DFT-r2SCAN run on Ag2CdSiS4 (Pmn21), gallium on the silicon site (GaSi), 1-in-4 replacement finished: substitution energy = 0.85 eV
r2SCAN+rVV10 run on Y4Al2O (I4/mmm) finished: formation enthalpy = -1.17 eV atom⁻¹
DFT-PBEsol run on TiMnIrSn (F-43m), neutral iridium on the manganese site (IrMn), 32-site supercell (remark: doubtful: the moment doesn't fit the electron count, so bands are partly filled on this k-mesh) finished: net magnetic moment of the simulation cell (spin only) = 1.205 μB, highest spin moment of any atom = 1.433 μB
DFT-r2SCAN run on Hf2Ti2BiSb (I4mm), In substituting for Sb, 1 in 5 finished: density of states within about 0.4 eV of the Fermi energy = 0.645 states/eV per atom
WC run on Ni2AuSn4 (R-3m) finished: density of states within about 0.4 eV of the Fermi energy = 0.387 states/eV per atom
DFT (LDA) run on BaAu2GaAl (Cmme), cadmium on the gold site (CdAu) (4-fold site), 1-in-12 replacement finished: density of states within about 0.4 eV of the Fermi energy = 0.552 states/eV per atom
MACE-MPA-0 (machine-learned potential) run on Fe2AlGe (Pm-3m), lead on the germanium site (PbGe) (site 1 of 2), 1-in-8 replacement finished: substitution energy = 3.34 eV
DFT-r2SCAN run on ordered Mg0.5Cd0.5S (P-4m2), neutral vacancy on the cadmium sublattice (VCd), 32-site supercell finished: calculated widest gap in the density of states around E_F = 2.409 eV, calculated HOMO-LUMO energy gap ΔE_HL = 0.000 eV
DFT-HSE06 run on InGa5Al2N8 (P-4m2), oxygen on the nitrogen site (ON) (next to 1 Al and 3 Ga), 1-in-16 replacement finished: calculated widest gap in the density of states around E_F = 2.764 eV, calculated HOMO-LUMO energy gap ΔE_HL = 0.000 eV
DFT-r2SCAN run on β-KP2SbSe6 (P21), strontium on the potassium site (SrK), 1-in-4 replacement finished: a-axis length = 7.023 Å, unit-cell parameter b = 8.073 Å, lattice parameter c = 10.06 Å, doped-site bond distance d_avg, averaged over the 13 nearest neighbours = 3.581 Å, per-atom volume change ΔV/V_0 = -1.449 %
WC run on Cu2CdSiSe2Te2 (C2) finished: calculated HOMO-LUMO energy gap ΔE_HL = 0.152 eV
DFT-PBEsol run on MgMoRh2 (P4/mmm), calcium on the magnesium site (CaMg), 1-in-8 replacement finished: density of states within about 0.4 eV of the Fermi energy = 0.678 states/eV per atom
DFT-PBEsol run on (010)-oriented Au5Cu surface (Amm2), 7.1 Å thick layer finished: calculated band-gap energy = 0.00 eV
DFT-PBEsol run on Cu7Al3 (C2/m), (100) surface, 19.2 Å film finished: electron work function = 4.27 eV
r2SCANh run on HgZn2SeTe2 (P3m1), neutral mercury on the zinc site (HgZn) (site 4 of 4), 36-site supercell finished: calculated widest gap in the density of states around E_F = 0.433 eV, calculated HOMO-LUMO energy gap ΔE_HL = 0.433 eV
HISS run on Zr2Ir3Ni3 (Pmmm), Fe substituting for Ir (site 3 of 3), 16.7% Fe finished: density of states within about 0.4 eV of the Fermi energy = 0.201 states/eV per atom, spin polarization near the Fermi level = -45.87 %, net magnetic moment of the simulation cell (spin only) = 6.311 μB, highest spin moment of any atom = 3.288 μB